Computed values

CuAl2-type In2Ag, Co replacing Ag, 1-in-8 replacement by MACE-MPA-0 (machine-learned potential) → substitution energy E_sub 0.48 eV
NiCo(11-20) slab in #187, film 6.1 angstroms in thickness by PBEsol → mean NN distance 2.367 Å, slab thickness d between the centres of the outermost atoms 4.742 Å, shortest interatomic contact 2.340 Å
In2ZnLa3(10-10) slab in #164, film 9.4 angstroms in thickness by HSE06 → DOS within ~0.2 eV of EF 0.674 states/eV per atom
InCdAsS in #160, Zn replacing Cd, 1-in-7 replacement by HSE06 → substitution energy E_sub -0.08 eV
VMoO5 in P4/n by r2SCAN (remark: doubtful: it includes the strain energy of another functional's geometry) → ΔHf -2.34 eV/atom
CuTi3 in #223, neutral vacancy on the Cu sublattice, Ti-rich environment, 32 atoms per supercell by r2SCAN → E_f 2.70 eV
Mo4ZrHfO16 in #6 by r2SCAN → electron effective mass 0.93 m_e
Ta3B4 in #71 by OFR2 → DOS within ~0.4 eV of EF 0.272 states/eV per atom
AuBiO2, (001) film, about 12 Å thick (on the ordered crystal's own axes) by HSE06 → calculated Eg 2.28 eV
CaCl2, film with its surfaces parallel to the (101) planes, approximately 14 Å thick, with I on the outermost Cl sites by r2SCAN → calculated smallest direct gap 4.358 eV
Sc6PtTe2 in P-62m, (10-10) surface, 13.4 Å film by r2SCAN → calculated Eg 0.00 eV
Mn2WSi in #123, Ge replacing Si, 1-in-8 replacement by PBEsol → substitution energy E_sub 0.92 eV
In2GaAlO6 in P1, neutral O vacancy (next to 1 Al and 2 Ga), 30-atom cell, from the pure elements by r2SCAN → E_f 4.73 eV
Ti3Ag3S8 in R-3m by r2SCAN → ΔHf -1.00 eV/atom
Zn2IrTi(001) slab in #11, film 10.0 angstroms in thickness by PBEsol → workfunction 4.54 eV
CoTeBr in Pmmn, sheet, 1 layer by MVS → DOS within ~0.2 eV of EF 0.373 states/eV per atom, spin polarization near the Fermi level -13.25 %, largest on-site spin moment 0.350 μB